Calculated properties

Pd2BeZn [P4/mmm] / phonons alone in PBEsol, at 300 K / mean free path of electrons at 300 K 25.2 nm
BaAg [Cmcm] / phonons alone in PBEsol, at 300 K / mean free path of electrons at 300 K 7.5 nm
Sc2SnC MAX phase / phonons alone in PBEsol, at 300 K / mean free path of electrons at 300 K 6.9 nm
ZrGa2 [Cmmm, orthorhombic] / phonons alone in PBEsol, at 300 K / mean free path of electrons at 300 K 9.7 nm
PtCdIn [P4/nmm, tetragonal] / phonons alone in PBEsol, at 300 K / mean free path of electrons at 300 K 17.5 nm
SrPtP [P-6m2, hexagonal] / phonons alone in PBEsol, at 300 K / mean free path of electrons at 300 K 5.3 nm
KBe2Sb2 [I4/mmm, tetragonal] / phonons alone in PBEsol, at 300 K / mean free path of electrons at 300 K 8.1 nm
BaPd2P2 [P4/mmm, tetragonal] / phonons alone in PBEsol, at 300 K / mean free path of electrons at 300 K 10.7 nm
La2Ni2Te [P-6m2, hexagonal] / phonons alone in PBEsol, at 300 K / mean free path of electrons at 300 K 2.2 nm
Pd2CuZn [P4/mmm, tetragonal] / phonons alone in r2SCAN, at 300 K / mean free path of electrons at 300 K 53.9 nm
NiPtZn2 [Pmmm, orthorhombic] / phonons alone in PBEsol, at 300 K / mean free path of electrons at 300 K 30.2 nm
NaCl-type ScP / phonons alone in PBEsol, at 300 K / mean free path of electrons at 300 K 30.3 nm